{"formula": "Nb4W8TaMo", "sg": "#38", "xc": "DFT (PBE)", "mean distance from Ta to its 14 nearest neighbours [Å]": 2.988}